First-principles data

tetragonal Hf2SiGeO8 [I-4m2] | PET-OMat-S (machine-learned potential) | ΔH_mix relative to HfSiO4 (I41/amd) and HfGeO4 (I41/amd): 6.632 meV/atom